{"formula": "tetragonal Sr8Pd5Au", "sg": "I-4, no. 82", "case": "point defect Ag(Pd) (site 1 of 2), 20% Ag", "xc": "DFT-LDA", "density of states within about 0.4 eV of the Fermi level [states/eV per atom]": 0.485}
{"formula": "La2Rh4ZnGe3", "sg": "P-4m2", "case": "neutral La vacancy, 30-atom cell", "xc": "GGA-PBEsol", "density of states within about 0.4 eV of the Fermi level [states/eV per atom]": 0.553}
{"formula": "cubic V3W", "sg": "Fm-3m, no. 225", "case": "point defect Va(V)⁰ (next to 8 V), 32-atom cell", "xc": "HSE06 hybrid DFT", "density of states within about 0.4 eV of the Fermi level [states/eV per atom]": 1.037}
{"formula": "cubic TiCr2", "sg": "Fd-3m, no. 227", "case": "point defect In(Ti), 1 in 8", "xc": "OFR2", "density of states within about 0.4 eV of the Fermi level [states/eV per atom]": 0.772}
{"formula": "Co7P4", "sg": "P-6m2", "case": "neutral P vacancy (8-fold site), 33-atom cell", "xc": "TM", "density of states within about 0.4 eV of the Fermi level [states/eV per atom]": 0.686, "spin polarisation near the Fermi level [%]": -37.51, "net spin moment of the cell [μB]": 11.03, "largest spin moment on one atom [μB]": 1.768}
{"formula": "hexagonal Co3Si", "sg": "P63/mmc, no. 194", "xc": "HSE12", "density of states within about 0.4 eV of the Fermi level [states/eV per atom]": 0.424}
{"formula": "orthorhombic ordered W1.5Mo1.5Al", "sg": "Pmm2, no. 25", "xc": "DFT-LDA", "density of states within about 0.4 eV of the Fermi level [states/eV per atom]": 0.406}
{"formula": "cubic TiMn2Al", "sg": "Fm-3m, no. 225", "case": "point defect Sn(Al), 1 in 8", "xc": "rMS-RPBEl", "remark": "doubtful", "density of states within about 0.4 eV of the Fermi level [states/eV per atom]": 0.573, "spin polarisation near the Fermi level [%]": -81.61, "net spin moment of the cell [μB]": 22.92, "largest spin moment on one atom [μB]": 1.915}
{"formula": "rhombohedral Ti7Sn4", "sg": "R-3m, no. 166", "xc": "r²SCAN-L", "density of states within about 0.4 eV of the Fermi level [states/eV per atom]": 1.040}
{"formula": "WAl12", "sg": "Im-3", "case": "Sr substituting for W, 1 in 4", "xc": "v2-sregTM", "density of states within about 0.4 eV of the Fermi level [states/eV per atom]": 0.373}
{"formula": "monoclinic CdSnAsSb", "sg": "Cm, no. 8", "xc": "sX-LDA", "density of states within about 0.4 eV of the Fermi level [states/eV per atom]": 0.067}
{"formula": "InSb-IV", "sg": "Cmcm", "case": "Nb substituting for In (site 1 of 2), 1 in 12", "xc": "GGA-PBEsol", "remark": "doubtful: a missing or small moment may come from starting with too little spin, or none", "density of states within about 0.4 eV of the Fermi level [states/eV per atom]": 0.473}
{"formula": "Ru2Pt5AgAl7", "sg": "Cm", "xc": "GGA-PBEsol", "density of states within about 0.4 eV of the Fermi level [states/eV per atom]": 0.607}
{"formula": "orthorhombic Y7Pt2Se2", "sg": "Imm2, no. 44", "xc": "OFR2", "density of states within about 0.4 eV of the Fermi level [states/eV per atom]": 0.808}
{"formula": "monoclinic Cu2InSe2S", "sg": "Cc, no. 9", "xc": "HSE06 hybrid DFT", "density of states within about 0.4 eV of the Fermi level [states/eV per atom]": 0.389}
{"formula": "CsCuF3", "sg": "I4/mcm", "xc": "GGA-PBEsol", "density of states within about 0.4 eV of the Fermi level [states/eV per atom]": 0.221, "shear modulus (Hill average) [GPa]": 17.15, "Young's modulus (Hill average) [GPa]": 43.76, "elastic constant C11 [GPa]": 44.10, "elastic constant C12 [GPa]": 9.89, "elastic constant C13 [GPa]": 25.92}